We ran DD-PBE0 on HSE06 geometries on In on Si's site next to Zn on Si's site in diamond cubic Si (space group Fd-3m) (charge 0, spin 1/2, about Cs symmetry, nucleus: Si with 4 Si at 2.35 to 2.36 Å, 3.78 Å from the atom with the most spin, mean of 2 alike) (remark: the cell is far too small for this state; the isotropic part lacks core polarization) and found that its isotropic ²⁹Si hyperfine parameter A_iso is -2.45 MHz and its axial component b of the ²⁹Si hyperfine tensor (A∥ = a + 2b) is -1.93 MHz.